compound	symmetry	system	experiment	functional	remark	result
C₆Li₂N₆RuZn	Fm3̄m, No. 225	-	-	r²SCAN	-	hole mass (harmonic mean over directions) 1.804 m_e
Al₅As₄Sb	Imm2, No. 44	-	-	v2-sregTM	-	hole mass (harmonic mean over directions) 0.356 m_e
LiPt₂Ru	P4/mmm, No. 123	-	-	r²SCAN	-	computed band gap 0.0 eV
MnNNi₂Pt	P4/mmm, No. 123	-	-	PBEsol	-	lattice constant a 3.778 Å; lattice constant c 3.798 Å; density 11.68 g/cm³; mean distance to the nearest neighbour 2.047 Å
Al₂BGaN₄	I4̄2m, No. 121	-3% biaxial strain in the (001) plane	-	PBEsol	-	computed smallest direct gap 3.183 eV
AlV₇	Cmmm, No. 65	-	-	PBEsol	doubtful	resistivity at 300 K 95 μΩ cm
AgAlSe₂	P3m1, No. 156	-	AgAlSe2 (chalcopyrite, I-42d): band gap 2.55 eV	HSE06	-	computed smallest direct gap 2.009 eV
AsBiMg₂P₂	P1, No. 1	-	-	TPSS	-	hole mass (harmonic mean over directions) 0.223 m_e
Pd₂Ta	I4/mmm, No. 139	-	-	PBEsol	-	lowest optical phonon at the zone centre (negative if imaginary) 128.6 cm⁻¹
FO₂Sb	Cc, No. 9	-	-	rVV10	-	volume 13 Å³/atom
NSiTiW	Pmm2, No. 25	-	-	r2SCAN+D3(BJ)-ATM	-	volume 13 Å³/atom
AlNbO4	I41md	-	-	LDA	-	electron effective mass 1.68 m_e
CdScSe₂	R3̄m, No. 166	-	-	HSE06	-	formation energy -1.2 eV/atom
Pb₃S₂Se	P3̄m1, No. 164	-	-	WC	doubtful: it includes the strain energy of another functional's geometry	formation energy -0.5 eV/atom
H₆IrNaSr	P3m1, No. 156	-	-	PET-MAD-S 1.6 (machine-learned potential)	-	elastic constant C44 8.49 GPa; Poisson's ratio (Hill average) 0.274; longitudinal speed of sound in a polycrystal 3.171 km/s; transverse speed of sound in a polycrystal 1.768 km/s; elastic Debye temperature 260.3 K
Rb2HfBr4I2	C2/m	-1.2% uniaxial strain along [010]	-	HSE06	-	computed smallest direct gap 3.866 eV
CdInPS	R3m, No. 160	-1.2% uniaxial strain along [0001]	-	r²SCAN	-	energy relative to the unstrained cell 1.122 meV/atom; uniaxial stress, positive in tension -1.091 GPa
CaMoAsO6	P312	on the lattice of BaMoAsO6	-	HSE06	-	density of states within about 0.2 eV of the Fermi level 0.241 states/eV per atom
PbS₃SeSn₃	Pmmm, No. 47	-	-	PBEsol	doubtful: the cell and its end members may not have kept one structure	energy of mixing from Pb4S3Se and Sn4S3Se in the Pmmm structure -0.337 meV/atom
Hg3Zn2Te5	I-4m2	-2.4% uniaxial strain along [001]	-	PBEsol	-	volume 32 Å³/atom
Al₆Cu₂Pt₃Rh	I4mm, No. 107	-	-	PET-OMAD-S (machine-learned potential)	-	formation energy -0.7 eV/atom
GaSn₂Zr	I4/mmm, No. 139	-	-	HSE06	without LO-TO splitting	highest zone-center phonon 161 cm-1
Ga₂N₂Ti₃V	P3m1, No. 156	-	-	r2SCAN+SOC	-	formation energy -1.2 eV/atom
NiAu2Zn3	P4/mmm	-	-	r²SCAN	doubtful	Drude plasma energy (mean over directions) 7.565 eV; Drude plasma energy (in the basal plane) 7.911 eV